Calculated properties

formula, symmetry, theory, remark, formation energy from the elements [eV atom⁻¹]
Ti-Ta-Mo-Rh compound TiTaMoRh, "F4̄3m, #216", PET-OMAD-S (machine-learned potential), -, -0.44
Li₃Na₃Ni₂O₆Zn, "P31m, #157", GGA-PBEsol, -, -1.32
Y-Co-In-Ga compound Y₄Co₄InGa, "P4/m, #83", HSE, doubtful: it relaxed to a cell whose proportions differ from the given one's by over 8%, -0.42
Li₃PTe₄, "Pmn2₁, #31", BLYP, -, -0.57